With ωB97M-V//ωB97X-D3(BJ), we obtain for the gas-phase bond fission of SF$_5$ yielding SF$_4$ + F (remark: not checked against measurements) a BDE(0 K) of 1.59 eV.
Calculations on the gas-phase dissociation ZrF4(NHMe2) → ZrF4 + HNMe2 with PBE0-D3(BJ)//ωB97X-D3(BJ) (remark: not checked against measurements) yield a BDE(0 K) of 1.08 eV.